DFT results

crystal; case; method; remark; transition-state energy relative to the separated reactants [eV]; activation barrier from the adsorbed state [eV]
a-SiO2 slab with 4.1 surface OH per nm²; "reaction [C2H3O2]* + Hf(MeCp)2Me(OMe) → Me* + [C2H3O2]Hf(MeCp)2(OMe) (Hf(MeCp)2Me(OMe) = methoxo(methyl)bis(methylcyclopentadienyl)hafnium) at a full inhibitor layer of acetic acid (bound by AcOH + OH* → C2H3O2* + H2O; 3.4 per nm²), less one molecule per cell,, 1.45 nm² periodic slab model"; HSE06-D3(BJ)//r2SCAN+rVV10; "not checked against measurements; an unconfirmed saddle; one patch of a glass that a learned potential made; the slab has a lower form"; 1.11; 2.23